[r²SCAN] Ir4ScCa2Ge3 [#115]: bulk modulus = 138 GPa
[r²SCAN] Mg2GeSiN4 [#31]: mean Bader basin volume (Mg) = 5.1 Å³, mean Bader basin volume (Ge) = 8.8 Å³, mean Bader basin volume (Si) = 3.3 Å³, mean Bader basin volume (N) = 16.6 Å³